DFT results

surface-hydroxylated m-HfO2(-111) (2.3 OH_t and 2.3 OH_br per nm²), F atom (in F5Mo; bonded to Mo; one of 2 alike) of the adsorbed product of the step O-H* + MoF6 → O-MoF5* + HF, surface coverage 0.76 nm⁻²
functional: r2SCAN+rVV10
remark: the product may have lower forms
bond length F-Mo: 1.84 Å
height above the adsorbate-free surface's top heavy atom: 2.0 Å